crystal & symmetry & case & functional & result \\
\hline
hexagonal LuCuSn & #186 & - & MS2 & density of electronic states g(E) within roughly 0.2 eV on either side of the Fermi level 0.153 states/eV per atom \\
tetragonal Ca$_{2}$ScVO$_{6}$ & #87 & -1% biaxial strain parallel to (001) & LDA & computed electronic band gap 1.58 eV \\